Computed values

| Crystal | Theory | W_sep [J/m^2] | Closest atomic contact across the interface [Å] | Dipole potential step across the interface [eV] |
|---|---|---|---|---|
| GeAsSe(001) [Pnna] grown on lithium hexafluorozirconate (20-21) [P-31m] | r2SCAN+rVV10 | 0.133 | 2.86 | 0.0941 |